Simulation summary

DFT-PBEsol run on hexagonal C1 Co3 Cu1 La1 (space group P6/mmm), P_C, 1 in 6 finished: substitutional energy = -0.99 eV
DFT-PBEsol run on orthorhombic Br3 Cl1 Mg1 Rb2 (space group Immm), (100) facet, 7.5 Å film finished: electron affinity = 2.11 eV